An O atom (bonded to 1 In, 2 Ga and 1 Zn at 1.88 to 2.34 Å) in amorphous phase of In-Ga-Zn-O with 1:2:1 cation stoichiometry (sample 8, generated by quenching, no defect introduced) was studied in r2SCAN with semicore states (remark: such values missed their lab check; a learned potential made the glass), where its ¹⁷O quadrupole coupling C_Q (eQV_zz/h) equals 3.50 MHz.

An O atom (bonded to 2 Ga and 1 Zn; 3.71 Å from the defect) at interstitial H (charge -1; as H on metal; nearest metals In at 1.7 Å, Zn at 2.7 Å, Zn at 2.9 Å, Ga at 3.3 Å and Ga at 3.8 Å) in amorphous phase of In-Ga-Zn-O with 2:3:1 cation stoichiometry was studied in HSE06 on r2SCAN geometries (remark: such values missed their lab check; a learned potential made the glass; usually not the lowest form at this charge; includes a lasting rearrangement of the glass; the sign means little, as η is near 1), where its ¹⁷O quadrupole coupling C_Q (eQV_zz/h) equals 5.57 MHz.

An O atom (bonded to 3 Ga; 3.87 Å from the defect) at interstitial H (charge +1; as a hydroxyl; nearest metals Ga at 2.3 Å, Ga at 2.4 Å, In at 2.8 Å, Ga at 3.0 Å and Ga at 3.0 Å) in In-Ga-O in the amorphous phase (In:Ga at. ratio 1:2) was studied in HSE06 on r2SCAN geometries (remark: such values missed their lab check; a learned potential made the glass), where its ¹⁷O quadrupole coupling C_Q (eQV_zz/h) equals 6.45 MHz.

An O atom (bonded to 1 Ga and 3 Zn at 1.89 to 2.33 Å) in amorphous phase of In-Ga-Zn-O with 1:3:6 cation stoichiometry (sample 7, generated by quenching, no defect introduced) was studied in LAK on r2SCAN geometries (remark: such values missed their lab check; a learned potential made the glass), where its ¹⁷O quadrupole coupling C_Q (eQV_zz/h) equals 2.28 MHz.

An O atom (bonded to 3 In and 1 Zn; 3.87 Å from the defect) at interstitial H (charge -1; as H on metal; nearest metals In at 1.8 Å, Zn at 1.9 Å, In at 2.8 Å, Zn at 2.9 Å and In at 2.9 Å) in amorphous In-Zn oxide (In:Zn = 5:1) was studied in DFT-r2SCAN (remark: such values missed their lab check; a learned potential made the glass; usually not the lowest form at this charge), where its ¹⁷O quadrupole coupling C_Q (eQV_zz/h) equals 1.62 MHz and its quadrupolar asymmetry parameter ηQ equals 0.52.

An O atom (neighbours Zn at 1.95 Å (which has 4 O), Ga at 2.15 Å (5 O), In at 2.18 Å (6 O), In at 2.24 Å (6 O); 3.5 Å from the defect) at an O vacancy (charge 0; the missing O was bonded to 2 Ga and 1 Zn; nearest metals Ga at 1.3 Å, Zn at 1.9 Å, Ga at 2.7 Å, Zn at 2.8 Å and In at 3.4 Å) in amorphous phase of In-Ga-Zn-O with 2:1:2 cation stoichiometry was studied in DFT-r2SCAN (remark: such values missed their lab check; a learned potential made the glass; includes a lasting rearrangement of the glass), where its ¹⁷O quadrupole coupling C_Q (eQV_zz/h) equals -2.07 MHz and its quadrupolar asymmetry parameter ηQ equals 0.68.

An O atom (bonded to 1 Ga and 2 Zn; to 1 Ga and 3 Zn without the defect; 2.23 Å from the defect) at an O vacancy (charge +2; the missing O was bonded to 2 Ga and 2 Zn; nearest metals Ga at 1.9 Å, Zn at 2.4 Å, Ga at 2.4 Å, Zn at 2.5 Å and Zn at 3.6 Å) in amorphous phase of In-Ga-Zn-O with 2:1:3 cation stoichiometry was studied in LAK on r2SCAN geometries (remark: such values missed their lab check; a learned potential made the glass; includes a lasting rearrangement of the glass), where its ¹⁷O quadrupole coupling C_Q (eQV_zz/h) equals 4.85 MHz.

Within r2SCAN with semicore states, an O atom (bonded to 3 In and 1 Zn at 2.02 to 2.43 Å) in In-Zn-O in the amorphous phase (In:Zn at. ratio 2:1) (sample 4, generated by quenching, no defect introduced) (remark: such values missed their lab check; a learned potential made the glass) is found to have a ¹⁷O quadrupole coupling C_Q (eQV_zz/h) of 1.87 MHz.

Within LAK on r2SCAN geometries, an O atom (bonded to 1 In and 3 Zn; 3.64 Å from the defect) at interstitial H (charge -1; as a hydroxyl; nearest metals Zn at 2.4 Å, Zn at 2.5 Å, Zn at 2.7 Å, Zn at 2.8 Å and In at 2.8 Å) in In-Zn-O in the amorphous phase (In:Zn at. ratio 1:5) (remark: such values missed their lab check; a learned potential made the glass; it may ionize in a larger cell; metals trap two of the electrons, and in HSE06 such forms are almost never as stable as charge +1; includes a lasting rearrangement of the glass) is found to have a ¹⁷O quadrupole coupling C_Q (eQV_zz/h) of 3.28 MHz.

An O atom (bonded to 4 Zn at 1.91 to 2.08 Å) in Ga-Zn-O in the amorphous phase (Ga:Zn at. ratio 1:5) (sample 3, generated by quenching, no defect introduced) was studied in LAK on r2SCAN geometries (remark: such values missed their lab check; a learned potential made the glass), where its ¹⁷O quadrupole coupling C_Q (eQV_zz/h) equals -2.49 MHz.

An O atom (bonded to 3 Ga; 2.84 Å from the defect) at an O vacancy holding one H (charge +1; as H on metal; the missing O was bonded to 3 Ga; nearest metals Ga at 1.8 Å, Ga at 2.2 Å, Ga at 2.3 Å, Ga at 3.1 Å and Ga at 3.6 Å) in amorphous Ga2O3 (a-Ga2O3) was studied in DFT-r2SCAN (remark: such values missed their lab check; a learned potential made the glass), where its ¹⁷O quadrupole coupling C_Q (eQV_zz/h) equals 6.42 MHz and its quadrupolar asymmetry parameter ηQ equals 0.31.

Within r2SCAN with semicore states, an O atom (bonded to 4 In at 2.16 to 2.23 Å) (the higher in coupling of 2 such) in amorphous In2O3 (a-In2O3) (sample 7, generated by quenching, no defect introduced) (remark: such values missed their lab check; a learned potential made the glass; the sign means little, as η is near 1) is found to have a ¹⁷O quadrupole coupling C_Q (eQV_zz/h) of 1.75 MHz.